Simulation summary

formula; space group; case; measured; theory; computed band-gap energy [eV]
ReO3-type WO3; -; -; WO3 (P21/c): band gap = 2.8 eV (n-type); RPBE; 0.53
Cd2ZnS2Se; P3m1, #156; biaxially strained by +0.75% in the (0001) plane; -; HSE06@PBE; 1.61